DFT results

| compound | symmetry | system | functional | result |
|---|---|---|---|---|
| ZnBe$_2$SSe$_2$ | Cmc2$_1$, orthorhombic | - | r2SCAN meta-GGA | hole mass (harmonic mean over directions) 0.504 m_e |
| SnAlCu$_6$ | P$\bar{6}$m2, hexagonal | cell parameters taken from Cu$_6$InSn | r2SCAN meta-GGA | density of states within about 0.2 eV of the Fermi level 0.314 states/eV per atom |